Calculated properties

According to r2SCAN+U, Hf2KO12V3 (space group R-3c) has a mean atomic volume of 16.8 Å^3/atom.